compound & space group & method & spacing between the uppermost valence band and the next one of like spin [eV] \\
\hline
Mn$_{3}$(SeO$_{3}$)$_{3}$·H$_{2}$O & P$\bar{1}$ & r²SCAN+U & 0.30 \\
BaNiPuS$_{4}$ & P$\bar{1}$ & r2SCAN meta-GGA & 0.00 \\
Mg2CoO4 & Fd-3m & r²SCAN+U & 0.00 \\
Cr2UO6 & P-31m & r²SCAN+U & 0.00 \\
Pu2Cl8F & P-1 & r²SCAN+rVV10 & 0.00 \\
K$_{2}$La$_{2}$IrO$_{7}$ & R$\bar{3}$c & r2SCAN meta-GGA & 0.00 \\
TlPdInCl6 & P312 & r²SCAN+rVV10 & 0.07 \\
Tl2PbMnBr6 & R-3 & r²SCAN+U+rVV10 & 0.14 \\